{"compound": "amorphous In-Zn oxide (In:Zn = 1:5)", "system": "Zn atom (bonded to 4 O at 1.96 to 2.19 Å), defect-free, quenched sample 6", "method": "LAK on r2SCAN geometries", "remark": "such values missed their lab check; a learned potential made the glass", "⁶⁷Zn quadrupolar coupling constant C_Q [MHz]": -14.9}
{"compound": "amorphous In-Ga-Zn oxide (In:Ga:Zn = 1:3:6)", "system": "Zn atom (bonded to 3 O; to 4 O without the defect; 1.58 Å from the defect) at an O vacancy (charge 0; the missing O was bonded to 2 Ga and 2 Zn; nearest metals Ga at 1.5 Å, Zn at 1.6 Å, Zn at 2.3 Å, Ga at 2.7 Å and Ga at 3.5 Å)", "method": "LAK on r2SCAN geometries", "remark": "such values missed their lab check; a learned potential made the glass", "⁶⁷Zn quadrupolar coupling constant C_Q [MHz]": 22.9}
{"compound": "amorphous Ga-Zn-O with Ga:Zn = 1:1", "system": "Zn atom (bonded to 4 O at 1.94 to 2.01 Å) (the lower in coupling of 2 such), defect-free quenched configuration #8", "method": "LAK on r2SCAN geometries", "remark": "such values missed their lab check; a learned potential made the glass", "⁶⁷Zn quadrupolar coupling constant C_Q [MHz]": -14.0}
{"compound": "amorphous In-Zn-O with In:Zn = 1:3", "system": "Zn atom (bonded to 4 O at 2.01 to 2.06 Å), defect-free quenched configuration #5", "method": "r2SCAN with semicore states", "remark": "such values missed their lab check; a learned potential made the glass", "⁶⁷Zn quadrupolar coupling constant C_Q [MHz]": 18.1}
{"compound": "amorphous Ga-Zn oxide (Ga:Zn = 1:2)", "system": "Zn atom (bonded to 4 O; 2.44 Å from the defect) at interstitial H (charge -1; as H on metal; nearest metals Zn at 1.6 Å, Zn at 2.0 Å, Zn at 2.4 Å, Ga at 2.5 Å and Ga at 2.9 Å)", "method": "HSE06 on r2SCAN geometries", "remark": "such values missed their lab check; a learned potential made the glass; usually not the lowest form at this charge; includes a lasting rearrangement of the glass", "⁶⁷Zn quadrupolar coupling constant C_Q [MHz]": 19.7}
{"compound": "non-crystalline In–Ga–Zn oxide with [In]:[Ga]:[Zn] = 2:1:3", "system": "Zn atom (bonded to 4 O at 1.94 to 2.09 Å), defect-free quenched configuration #6", "method": "LAK on r2SCAN geometries", "remark": "such values missed their lab check; a learned potential made the glass", "⁶⁷Zn quadrupolar coupling constant C_Q [MHz]": -12.7}
{"compound": "amorphous In-Zn oxide (In:Zn = 1:2)", "system": "Zn atom (neighbours O at 1.98, 2.01 and 2.13 Å; H at 1.66 Å; nearest metal In at 2.72 Å; 1.66 Å from the defect) at an O vacancy with one H 2.5 Å away (charge -1; as H on metal; the missing O was bonded to 1 In and 3 Zn; the metals nearest to the vacant site are In at 1.6 Å, Zn at 1.8 Å, Zn at 1.8 Å, Zn at 2.1 Å and In at 3.4 Å)", "method": "HSE06 on r2SCAN geometries", "remark": "such values missed their lab check; a learned potential made the glass; it may ionize in a larger cell; metals trap two of the electrons, and in HSE06 such forms are almost never as stable as charge +1", "⁶⁷Zn quadrupolar coupling constant C_Q [MHz]": 19.2, "asymmetry parameter of the nuclear quadrupole interaction": 0.88}
{"compound": "amorphous Ga-Zn oxide (Ga:Zn = 1:5)", "system": "Zn atom (bonded to 4 O; 2.46 Å from the defect) at interstitial H (charge -1; as a hydroxyl; nearest metals Zn at 2.4 Å, Zn at 2.4 Å, Zn at 2.5 Å, Ga at 2.6 Å and Zn at 2.8 Å)", "method": "DFT-r2SCAN", "remark": "such values missed their lab check; a learned potential made the glass; metals trap two of the electrons, and in HSE06 such forms are almost never as stable as charge +1", "⁶⁷Zn quadrupolar coupling constant C_Q [MHz]": -21.7, "asymmetry parameter of the nuclear quadrupole interaction": 0.63}
{"compound": "amorphous Ga-Zn oxide (Ga:Zn = 2:1)", "system": "Zn atom (bonded to 4 O at 1.86 to 2.17 Å), defect-free, quenched sample 5", "method": "r2SCAN with semicore states", "remark": "such values missed their lab check; a learned potential made the glass", "⁶⁷Zn quadrupolar coupling constant C_Q [MHz]": 35.5}
{"compound": "non-crystalline In–Ga–Zn oxide with [In]:[Ga]:[Zn] = 3:2:1", "system": "Zn atom (bonded to 5 O; 3.52 Å from the defect) at an O vacancy holding two H (charge +2; as one H on metal and a hydroxyl; the missing O was bonded to 2 In, 1 Ga and 1 Zn; nearest metals Zn at 1.8 Å, Ga at 1.9 Å, In at 2.8 Å, In at 2.8 Å and In at 3.2 Å)", "method": "HSE06 on r2SCAN geometries", "remark": "such values missed their lab check; a learned potential made the glass; the sign means little, as η is near 1", "⁶⁷Zn quadrupolar coupling constant C_Q [MHz]": -11.1}